| compound | case | functional | remark | initial-state Ga 1s core-level shift (CLS) from the mean Ga binding energy in the defect-free film [eV] | initial-state Ga 1s core-level binding energy shift relative to the same atom in the defect-free structure [eV] |
|---|---|---|---|---|---|
| gallium zinc oxide (amorphous, 1 Ga per 1 Zn) | Ga atom (bonded to 4 O; 3.27 Å from the defect) at interstitial H (charge +1; as a hydroxyl; nearest metals Zn at 2.4 Å, Zn at 2.4 Å, Zn at 2.4 Å, Zn at 2.7 Å and Ga at 2.7 Å) | DFT-r2SCAN | not checked against measurements; a learned potential made the glass; without the cell's charged background, about 0.2 eV higher per unit of positive charge; with the core hole its sign may differ | 0.10 | 0.07 |
| gallium zinc oxide (amorphous, 1 Ga per 2 Zn) | Ga atom (bonded to 4 O; 3.35 Å from the defect) at an O vacancy (charge +2; the missing O was bonded to 2 Ga and 1 Zn; nearest metals Zn at 2.8 Å, Ga at 2.9 Å, Ga at 3.0 Å, Zn at 3.0 Å and Ga at 3.3 Å) | DFT-r2SCAN | not checked against measurements; a learned potential made the glass; includes a lasting rearrangement of the glass; without the cell's charged background, about 0.2 eV higher per unit of positive charge; with the core hole its sign may differ | 0.30 | 0.10 |
| amorphous Ga-Zn oxide (Ga:Zn = 1:5) | Ga atom (bonded to 4 O; 3.03 Å from the defect) at an O vacancy (charge 0; the missing O was bonded to 1 Ga and 3 Zn; nearest metals Zn at 1.4 Å, Zn at 1.8 Å, Zn at 1.9 Å, Ga at 3.0 Å and Zn at 3.4 Å) | DFT-r2SCAN | not checked against measurements; a learned potential made the glass; includes a lasting rearrangement of the glass; with the core hole its sign may differ | 0.14 | 0.10 |
| amorphous Ga₂O₃ | Ga atom (bonded to 4 O; to 5 O without the defect; 3.56 Å from the defect) at interstitial H (charge -1; as a hydroxyl; nearest metals Ga at 2.4 Å, Ga at 2.4 Å, Ga at 2.9 Å, Ga at 3.3 Å and Ga at 3.4 Å) | DFT-r2SCAN | not checked against measurements; a learned potential made the glass; metals trap two of the electrons; includes a lasting rearrangement of the glass; without the cell's charged background, about 0.2 eV higher per unit of positive charge; with the core hole its sign may differ | 0.65 | 0.28 |
| amorphous In-Ga-Zn oxide (In:Ga:Zn = 1:4:1) | Ga atom (bonded to 5 O; to 4 O without the defect; 2.92 Å from the defect) at an O vacancy (charge +2; the missing O was bonded to 3 Ga; nearest metals Ga at 2.4 Å, Ga at 2.7 Å, Ga at 2.9 Å, Ga at 3.3 Å and Ga at 3.5 Å) | DFT-r2SCAN | not checked against measurements; a learned potential made the glass; without the cell's charged background, about 0.2 eV higher per unit of positive charge; with the core hole its sign may differ | 0.12 | 0.06 |
| amorphous In-Ga oxide (In:Ga = 1:1) | Ga atom (with a share of the trapped electrons; neighbours O at 1.91, 1.95 and 2.02 Å; nearest metal In at 2.67 Å; 4.46 Å from the defect) at interstitial H (charge -1; as a hydroxyl; nearest metals Ga at 2.3 Å, Ga at 2.5 Å, In at 2.5 Å, In at 3.2 Å and In at 3.2 Å) | DFT-r2SCAN | not checked against measurements; a learned potential made the glass; metals trap two of the electrons, and in HSE06 such forms are almost never as stable as charge +1; includes a lasting rearrangement of the glass; without the cell's charged background, about 0.2 eV higher per unit of positive charge; with the core hole its sign may differ | 0.08 | -0.01 |
| gallium zinc oxide (amorphous, 2 Ga per 1 Zn) | Ga atom (bonded to 4 O; 3.24 Å from the defect) at an O vacancy with one H 2.2 Å away (charge -1; as H on metal; the missing O was bonded to 2 Ga and 1 Zn; the metals nearest to the vacant site are Ga at 1.2 Å, Zn at 1.9 Å, Ga at 2.4 Å, Ga at 2.7 Å and Zn at 3.1 Å) | DFT-r2SCAN | not checked against measurements; a learned potential made the glass; metals trap two of the electrons; without the cell's charged background, about 0.2 eV higher per unit of positive charge; with the core hole its sign may differ | 0.17 | -0.41 |
| gallium zinc oxide (amorphous, 5 Ga per 1 Zn) | Ga atom (bonded to 4 O; 3.92 Å from the defect) at an O vacancy (charge +2; the missing O was bonded to 3 Ga; nearest metals Ga at 2.2 Å, Ga at 2.3 Å, Ga at 2.4 Å, Ga at 2.9 Å and Ga at 3.3 Å) | DFT-r2SCAN | not checked against measurements; a learned potential made the glass; without the cell's charged background, about 0.2 eV higher per unit of positive charge; with the core hole its sign may differ | 0.85 | 0.37 |
| amorphous In-Ga-Zn-O (In:Ga:Zn = 2:1:1) | Ga atom (bonded to 4 O; 3.58 Å from the defect) at an O vacancy holding one H (charge -1; as H on metal; the missing O was bonded to 1 In, 1 Ga and 1 Zn; nearest metals Ga at 1.5 Å, In at 1.9 Å, Zn at 2.4 Å, Ga at 3.4 Å and Ga at 3.6 Å) | DFT-r2SCAN | not checked against measurements; a learned potential made the glass; it may ionize in a larger cell; metals trap two of the electrons, and in HSE06 such forms are almost never as stable as charge +1; without the cell's charged background, about 0.2 eV higher per unit of positive charge; with the core hole its sign may differ | -0.25 | 0.00 |
| indium gallium oxide (amorphous, 1 In per 2 Ga) | Ga atom (bonded to 5 O; to 6 O without the defect; 1.83 Å from the defect) at an O vacancy (charge +2; the missing O was bonded to 3 Ga; nearest metals Ga at 1.8 Å, Ga at 2.1 Å, Ga at 2.8 Å, In at 3.1 Å and Ga at 3.5 Å) | DFT-r2SCAN | not checked against measurements; a learned potential made the glass; without the cell's charged background, about 0.2 eV higher per unit of positive charge; with the core hole its sign may differ | 0.06 | 0.32 |
| amorphous In-Ga-Zn-O (In:Ga:Zn = 1:1:2) | Ga atom (bonded to 4 O; 3.55 Å from the defect) at an O vacancy (charge 0; the missing O was bonded to 1 Ga and 2 Zn; nearest metals Zn at 1.6 Å, Ga at 1.6 Å, Zn at 2.1 Å, Zn at 3.3 Å and Ga at 3.3 Å) | DFT-r2SCAN | not checked against measurements; a learned potential made the glass; includes a lasting rearrangement of the glass; with the core hole its sign may differ | -0.04 | 0.17 |
| amorphous In-Ga-Zn-O (In:Ga:Zn = 3:1:2) | Ga atom (bonded to 4 O; to 5 O without the defect; 1.96 Å from the defect) at an O vacancy (charge +2; the missing O was bonded to 2 In, 1 Ga and 1 Zn; nearest metals In at 1.9 Å, Ga at 2.0 Å, In at 2.6 Å, In at 2.9 Å and Zn at 3.2 Å) | DFT-r2SCAN | not checked against measurements; a learned potential made the glass; includes a lasting rearrangement of the glass; without the cell's charged background, about 0.2 eV higher per unit of positive charge; with the core hole its sign may differ | 0.20 | 0.39 |
| amorphous In-Ga-Zn-O (In:Ga:Zn = 2:1:2) | Ga atom (bonded to 4 O; to 5 O without the defect; 1.89 Å from the defect) at an O vacancy (charge +2; the missing O was bonded to 1 In, 1 Ga and 1 Zn; nearest metals Ga at 1.9 Å, Zn at 2.0 Å, In at 2.6 Å, Ga at 3.3 Å and Ga at 3.3 Å) | DFT-r2SCAN | not checked against measurements; a learned potential made the glass; includes a lasting rearrangement of the glass; without the cell's charged background, about 0.2 eV higher per unit of positive charge; with the core hole its sign may differ | -0.07 | 0.11 |
| indium gallium oxide (amorphous, 1 In per 5 Ga) | Ga atom (with a share of the trapped electrons; neighbours O at 1.85, 1.91 and 1.98 Å; nearest metal Ga at 2.44 Å; 4.99 Å from the defect) at interstitial H (charge -1; as a hydroxyl; nearest metals Ga at 2.6 Å, Ga at 2.6 Å, Ga at 2.7 Å, Ga at 2.8 Å and Ga at 3.0 Å) | DFT-r2SCAN | not checked against measurements; a learned potential made the glass; metals trap two of the electrons, and in HSE06 such forms are almost never as stable as charge +1; includes a lasting rearrangement of the glass; without the cell's charged background, about 0.2 eV higher per unit of positive charge; with the core hole its sign may differ | 0.40 | -0.03 |
| amorphous In-Ga-Zn oxide (In:Ga:Zn = 1:3:6) | Ga atom (bonded to 4 O; to 5 O without the defect; 2.38 Å from the defect) at an O vacancy (charge 0; the missing O was bonded to 1 In, 1 Ga and 2 Zn; nearest metals Zn at 1.6 Å, Zn at 1.7 Å, In at 2.2 Å, Ga at 2.4 Å and Zn at 2.8 Å) | DFT-r2SCAN | not checked against measurements; a learned potential made the glass; with the core hole its sign may differ | 0.20 | 0.27 |
| amorphous In-Ga-Zn-O (In:Ga:Zn = 2:1:3) | Ga atom (bonded to 5 O; 3.77 Å from the defect) at interstitial H (charge -1; as a hydroxyl; nearest metals Zn at 2.5 Å, Zn at 2.5 Å, In at 2.7 Å, Ga at 2.7 Å and Zn at 3.2 Å) | DFT-r2SCAN | not checked against measurements; a learned potential made the glass; it may ionize in a larger cell; metals trap two of the electrons, and in HSE06 such forms are almost never as stable as charge +1; without the cell's charged background, about 0.2 eV higher per unit of positive charge; with the core hole its sign may differ | -0.11 | -0.23 |